{"formula": "CaGaC", "sg": "P4/nmm", "xc": "BLYP", "computed VBM–CBM gap [eV]": 0.00}
{"formula": "ordered Sc0.5Al0.5N", "sg": "P3m1", "xc": "DFT-LDA", "computed VBM–CBM gap [eV]": 3.21}
{"formula": "wurtzite ZnO", "case": "+2.25% biaxial strain in the (0001) plane", "xc": "GW (G₀W₀@PBE)", "computed VBM–CBM gap [eV]": 1.85, "lab value": "unstrained ZnO (wurtzite, P63mc): band gap = 3.37 eV (bulk)"}
{"formula": "CuAl", "sg": "Pm-3m", "case": "on the lattice of NiAl", "xc": "MS2", "computed VBM–CBM gap [eV]": 0.00, "lab value": "unstrained CuAl (body-centered orthorhombic): band gap = 0 eV (metallic, no gap)"}